Simulation summary

Compound	Space group	System	Theory	Remark	DOS near EF (about ±0.2 eV) [states/eV per atom]
(001)-oriented MoRh2 surface	Pnma, no. 62	12.3 Å film	r2SCAN+SOC	-	0.709
(110)-oriented Ca2YZn3 surface	P4/mmm, no. 123	7.6 Å film	r2SCAN	doubtful	0.926